DFT results

CdTe (F-43m) with I replacing 3.12% of the Te atoms (4.5×10²⁰ cm⁻³), periodic array of neutral dopants, at the undoped r2SCAN+rVV10 lattice, site symmetry -43m by DFT-r2SCAN (remark: not checked against measurements) -> average bond length around I 3.053 Å, I off-center displacement 0.00 Å, mean NN distance d_NN of the replaced atom (undoped host) 2.822 Å